When Cr8Ru [I4/mmm, no. 139] is calculated with MACE-MPA-0 (machine-learned potential), the volume is 12 A^3/atom. When Ge substituting for C in CuC2N3 [Cmcm] (1 in 12) is calculated with LDA, the calculated ε(lowest unoccupied) − ε(highest occupied) is 0.799 eV. We ran r²SCAN on HfVTa4Si4 [P4/m] and found that its formation enthalpy is -0.6 eV atom⁻¹. When a substitutional beryllium impurity at the germanium site in chalcopyrite ZnGeP2 (1 out of 10) is calculated with r2SCAN+rVV10, the substitutional energy is 1.1 eV. When a neutral vacant magnesium site in CsMgBr3 [P63/mmc, no. 194] (30-atom simulation cell, with respect to the elemental phases) is calculated with GAM, the formation energy is 5.2 eV. When the (110) surface plane of Ti3IrO [Cmcm, no. 63] (5.7-Å-thick slab) is calculated with r²SCAN (remark: doubtful: the cells may differ in a second way, such as a distortion that only some of them made, so their differences needn't come from the stated change), the surface energy σ is 2.0 J/m2. We ran PET-OMat-S (machine-learned potential) on the (010) surface plane of W3Mo2Ni [Amm2, no. 38] (6.4-Å-thick slab) and found that its surface energy σ is 3.0 J/m2. We ran BEEF-vdW on TiVO4 [P212121, no. 19] (remark: doubtful: it includes the strain energy of another functional's geometry) and found that its energy of mixing ΔE_mix (reference states: TiO2 and VO2, both in space group Pbca) is 15.05 meV atom⁻¹. When a substitutional bismuth impurity at the cadmium site in Cu2CdSiS2Se2 [C2, no. 5] (1 out of 4) is calculated with HSE (remark: doubtful: the k-mesh, or the interpolation on it, may be too coarse), the calculated largest spacing between adjacent energy levels near the Fermi level is 0.815 eV, the total spin magnetic moment of the cell is 0.500 μ_B and the maximum local spin moment is 0.147 μ_B. We ran PBEsol+SOC on a neutral phosphorus interstitial in MgV2P2O10 [C2/m, no. 12] (30-site supercell) and found that its total spin magnetic moment of the cell is 7 μ_B, its maximum local spin moment is 2.163 μ_B and its largest absolute orbital contribution to an atom's magnetic moment is 0.066 μ_B. We ran r2SCAN+SOC on LaYAgAl [P4mm, no. 99] and found that its volume is 26 A^3/atom. We ran PBEsol+SOC on Zr6RuS [P-1, no. 2] and found that its calculated VBM–CBM gap is 0.0 eV. We ran HISS on the (001) surface plane of GeO2 [C2/m, no. 12] (19.6-Å-thick slab) and found that its ionization potential (IP) is 10.4 eV. We ran r²SCAN on a neutral phosphorus interstitial in BaRu2AsP [I4mm, no. 107] (25-site supercell) and found that its DOS within ~0.4 eV of E_F is 0.332 states/eV per atom. We ran PET-MAD-S 1.6+D3(BJ) (machine-learned potential) on a substitutional cadmium impurity at the zinc site (site 2 of 2) in Zn3Sn2O7 [Cmc21, no. 36] (1 out of 12) and found that its substitutional energy is 0.8 eV. When β-B2O3 [Cmc21] is calculated with HSE, the calculated minimum vertical band gap is 10.84 eV. When a substitutional manganese impurity at the cobalt site in hexagonal Co3N (1 out of 18) is calculated with HSE (remark: doubtful: the cell isn't fully relaxed), the DOS within ~0.4 eV of E_F is 0.121 states/eV per atom, the spin polarization near the Fermi level is -54.41 %, the total spin magnetic moment of the cell is 38.1 μ_B and the maximum local spin moment is 3.857 μ_B. When RhPt2Ni2Al5 [P4/mmm] is calculated with r²SCAN, the calculated VBM–CBM gap is 0.0 eV. We ran N12 on MnFe [P-6m2] (remark: doubtful: it includes the strain energy of another functional's geometry) and found that its formation enthalpy is 0.0 eV atom⁻¹. When ZrTa4Nb3N8 [P3m1] is calculated with OFR2 (remark: doubtful), the DOS within ~0.4 eV of E_F is 0.244 states/eV per atom. We ran GGA-PBEsol on a neutral Sc vacancy (next to 4 Sc and 8 Y) in Y5Sc3 [P4mm] (32-atom cell, Y-rich) and found that its formation energy is 1.9 eV. When a neutral vacant zirconium site in HfZrNi4 [F-43m, no. 216] (24-site supercell) is calculated with TM, the DOS within ~0.4 eV of E_F is 0.822 states/eV per atom. When K substituting for Ti in anatase TiO2 [I41/amd] (1 in 10) is calculated with LDA, the calculated largest spacing between adjacent energy levels near the Fermi level is 1.715 eV and the calculated ε(lowest unoccupied) − ε(highest occupied) is 0.000 eV. In the lab, undoped TiO2 (anatase, I41/amd) shows a band gap of 3.2 eV (bulk value). We ran BLYP on Ni2As [Fm-3m] and found that its DOS within ~0.2 eV of E_F is 0.856 states/eV per atom and its ⟨v_F⟩ is 4.415 10⁵ m/s.